According to r2SCAN with spin–orbit coupling, Sr2IrTaO6 (C2/m) has an undoped thermopower S at 900 K with relaxation time inversely proportional to the DOS of -979 μV/K.

According to HSE06 with spin–orbit coupling, SrMg2Sb2 (P-3m1) has an undoped thermopower S at 600 K with relaxation time inversely proportional to the DOS of 272 μV/K and an undoped thermopower S at 900 K with relaxation time inversely proportional to the DOS of 141 μV/K.

At the r2SCAN with spin–orbit coupling level, Nd2Ti2O5S2 (I4/mmm) (remark: The undoped crystal's own electrons and holes change the coefficient by 10 μV/K or more up to 10¹⁸ per cm³ at 900 K, and the second set's often at heavier doping and lower temperature too. Those values hang on the gap, and on giving electrons and holes the same relaxation time. r2SCAN usually makes a gap too narrow. In the DFT code and without spin-orbit coupling, HSE06 gives these bands a gap of 2.02 eV) shows an undoped thermopower S at 600 K with relaxation time inversely proportional to the DOS of 345 μV/K and an undoped thermopower S at 900 K with relaxation time inversely proportional to the DOS of 75 μV/K.

According to r2SCAN with spin–orbit coupling, LaSF (P4/nmm) has an undoped thermopower S at 900 K with relaxation time inversely proportional to the DOS of -1017 μV/K.